Ti2TaNi2PdGe3 (space group Amm2, #38) was studied in PET-OMat-S (machine-learned potential), where its incompressibility equals 162 GPa. Within GGA-PBE, Na4Bi3SbSe8 (space group R-3m, #166) is found to have an electron effective mass of 0.25 m₀. Within r2SCAN+rVV10, the Br_S defect (site 5 of 6) in W3MoS6Se2 (space group Pm, #6) (site fraction 1/12) (remark: doubtful: it includes the strain energy of another functional's geometry) is found to have a substitutional energy of 1.6 eV. A freestanding sheet of beta-InSe (1-layer) was studied in PET-MAD-S 1.6+D3(BJ) (machine-learned potential), where its cleaving energy equals 0.3 J/m2.